Calculated properties

* the gas-phase dissociation GeF → Ge + F: ωB97M-V//ωB97X-D3(BJ) (remark: not checked against measurements; an atom's spin-orbit lowering may be too small) bond dissociation energy at 0 K 5.28 eV